DFT results

Compound & Space group & Case & Theory & Remark & Result \\
\hline
VO (vanadium monoxide) & P4/nmm & applied [100]–[001] shear of +1.5% & HSE & - & lowest zone-center optical phonon frequency (negative if imaginary) 120.9 cm⁻¹ \\
NiTe (nickel(II) telluride) & R-3m & - & LDA & - & lowest zone-center optical phonon frequency (negative if imaginary) 83.96 cm⁻¹ \\
Li2RuBr6 & R-3 & - & r2SCAN+rVV10 & without LO-TO splitting & highest optical phonon frequency at Γ 286 cm⁻¹ \\
Ca3HgZn2Te6 & P3m1 & - & HSE & - & calculated E_gap 1.34 eV \\